Task: estimate the DFT (r2SCAN) result for the (112̄0) surface plane of ScNbC₂ (scandium niobium carbide) [#194] (6.4 Å film).
Answer: density of states within about 0.2 eV of the Fermi energy 0.277 states/eV per atom

Q: What does DFT (r2SCAN) give for a Si(Mo) center in molybdenum mononitride (MoN) [#156] (1 in 18)?
A: The cell parameter a is 2.858 Å, the c is 2.827 Å, the average nearest-neighbor distance at the 6-coordinate dopant site is 2.044 Å and the lattice volume change on a per-atom basis is -0.752 %.

Task: estimate the MS0 result for the (001) surface of IrRh [Pmmn] (10.8 Å film).
Answer: calculated energy gap 0.00 eV

Task: estimate the r2SCAN+SOC result for a Pb(Ag) center in Ca-Mg-Ag compound Ca₂Mg₃Ag [#194] (1 in 6).
Answer: density of states within about 0.4 eV of the Fermi energy 0.556 states/eV per atom